Calculated properties

Compound & System & Functional & Remark & O–H bond length [Å] & O–Sn bond length [Å] & O–Hf(surf) bond length [Å] & Height above the topmost non-hydrogen atom of the adsorbate-free surface [Å] \\
\hline
(-111)-oriented monoclinic HfO2 after surface hydroxylation (2.3 × 10¹⁴ terminal and 2.3 × 10¹⁴ bridging OH groups/cm²) & O atom (in C4H13N2OSn; bonded to H and Sn, and to Hf of the surface) of the adsorbed product of the step O-Sn(NMe2)3* + H2O → O-Sn(NMe2)2(OH)* + HNMe2 (earlier: Sn(NMe2)4 binds at O-H and loses NMe2 as HNMe2), θ = 0.76 nm⁻² & r2SCAN+rVV10 & the product may have lower forms & 0.96 & 2.07 & 2.18 & 0.5 \\